Simulation summary

r²SCAN+rVV10 run on orthorhombic GeB4O7 (P2_12_12, no. 18) finished: net magnetization = 0.00 μ_B/atom
r²SCAN+rVV10 with independent particles and HSE06's gap, where absorption reaches 1 per μm run on orthorhombic Na2ZnTe2 (Ibam, no. 72) (remark: by direct transitions alone, 0.61 eV above the indirect gap) finished: optical absorption edge taken at α = 1 μm⁻¹ = 3.03 eV
r²SCAN+rVV10 run on Ag3AuBr4 (Pm-3m) finished: net magnetization = 0.00 μ_B/atom
r²SCAN run on orthorhombic NbPSe (Immm, no. 71) finished: phonon-limited electrical resistivity at room temperature in the lowest-resistivity direction = 44.60 μΩ-cm